First-principles data

## FeGe2SeTe2 (P3m1, trigonal)
DFT (r2SCAN) results
remark: not the ground state
volume: 24 A^3/atom

## WTaCo6 (P-6m2, hexagonal)
MACE-MPA-0 (machine-learned potential) results
frequency of the lowest Γ-point optical mode (negative values denote imaginary frequencies): 94.13 cm-1

## In4NPAs2 (P-42m, tetragonal), at 2 GPa
DFT (r2SCAN) results
remark: doubtful
density of electronic states g(E) within roughly 0.2 eV on either side of the Fermi level: 0.035 states/eV per atom

## Hf3SiO8 (C2/m, monoclinic), +2% biaxial strain in the (010) plane, other dimensions held
DFT (PBE) results
me*: 0.65 mₑ